With rev-vdW-DF2, we obtain for a film, in (110) orientation, of MgYPt<sub>2</sub> (about 7 Å thick, with indium in place of the outermost magnesium) a calculated VBM–CBM gap of 0.00 eV.